| formula | space group | system | method | result |
|---|---|---|---|---|
| In3Al3P5As | P3m1 | neutral As interstitial, 36-atom cell, from the pure elements | PBEsol | defect formation enthalpy ΔH<sub>f</sub> 2.4 eV |
| TiRu3O8 | Immm | - | r²SCAN | theoretical band gap 0.0 eV |